Formula	Space group	System	Functional	Remark	Result
aqueous [Ga(NH3)5(H2O)]³⁺	-	octahedral, singlet	B3LYP-D4/C-PCM with no outer waters	-	maximum harmonic frequency ω_max 3808 cm-1
amorphous SiO2 with 4.1 OH per nm²	-	reaction O-H* + Hf(NMe2)4 → O-Hf(NMe2)3* + HNMe2 (Hf(NMe2)4 = tetrakis(dimethylamido)hafnium) at a full inhibitor layer of methanesulfonic acid (bound by MeSO3H + OH* → CH3SO3* + H2O; 3.4 per nm²), 1.45 nm² cell, gas at 10 Pa	transition-state theory on ωB97M-V//r2SCAN+rVV10	not checked against measurements; from a constrained structure, not a true saddle; one patch of a glass that a learned potential made; the slab has a lower form; with estimated vibrations	log10 of the first-order rate constant for reaction of the adsorbed species, in s⁻¹, at 250 °C -1.8
GaN(10-10) with coadsorbed OH (one on each surface Ga) and H (one on each surface N)	-	etch step *Ga + *OH + HF(g) + H2O(g) → *Ga-F + H2O(g) + H2O(g) (HF turning OH into H2O, with H2O as the proton's relay), 0.99 nm² cell	HSE06-D3(BJ)//r2SCAN+rVV10	-	bottom of the slab's unoccupied states relative to vacuum at the end of the step, with any evolved gas removed -3.57 eV
a free-standing (100) film of 3 cation layers cut from antipolar orthorhombic (Pbca) ZrO2	-	indexed on a 10.1 × 5.3 × 5.1 Å cell, bare	r2SCAN+rVV10	not checked against measurements; it may have no barrier to the lower form; only metastable	longitudinal surface stress along the 5.08 Å edge of the surface cell (negative if compressive) -1.12 N/m; tension-positive surface stress at right angles to the cell's 5.08 Å side -0.62 N/m; absolute shear surface stress along the 5.08 Å lattice vector 0.46 N/m
β-ZrF4(100)	-	reaction Zr(acac)4* → Zr vacancy + Zr(acac)4(g) at a top Zr atom (originally bonded to 6 F), 1.54 nm² cell	r2SCAN+rVV10	not checked against measurements; a state may be metastable; crowded by its periodic images	energy required for desorption of the etch product 3.94 eV
fluorine-passivated β-Ga2O3(010) with 11.6 fluorine atoms per nm²	-	reaction Ga* + F* + CH4(g) → Ga(CH3)* + HF(g) at a top Ga atom (originally bonded to 3 F and 2 O), 1.37 nm² cell	ωB97M-V//r2SCAN+rVV10	not checked against measurements; the surface is metastable, as it has a lower form	ΔE of ligand uptake 1.00 eV
tungstenite (WS2)	P63/mmc	pair made of a carbon dopant on a sulfur site and hydrogen at an interstitial site, 2H polytype, at the measured lattice, charge -1, C3v symmetry, atom: the defect's H, with 1 C as neighbours	DFT-r2SCAN	-	on-site force constant along the stiffest axis (all other atoms fixed) 33.0 eV/Å²; on-site force constant along the intermediate principal axis (all other atoms fixed) 2.67 eV/Å²; lowest eigenvalue of the single-atom Hessian (all other atoms frozen) 2.63 eV/Å²; E_ZP(H) − E_ZP(D) in the harmonic approximation 83 meV
SiO2-covered Si(001) (model #3)	-	Si atom (bonded to 4 O at 1.59 to 1.61 Å; 6.1 Å into the amorphous SiO2 from the interface) in a stack	PBEsol ΔSCF on HSE06 geometries	atoms' shifts narrowly missed their lab check; one small model of the interface; the frozen core made Si's shifts 12% too large in test molecules; includes this model's interface dipole	Si 2p binding energy shift relative to the average inside the Si layer 3.78 eV; Si 2p XPS shift (initial-state part, referenced to the average peak position inside the Si) 1.35 eV; total minus initial-state Si 2p core-level shift (both relative to the mean line inside the Si) 2.43 eV